We ran optPBE-vdW on Ba₄ZnAg₂Al (space group No. 5) (remark: doubtful: it includes the strain energy of another functional's geometry) and found that its total energy with respect to the Pmm2 configuration with 50% unlike-atom pairs is -6.747 meV per atom.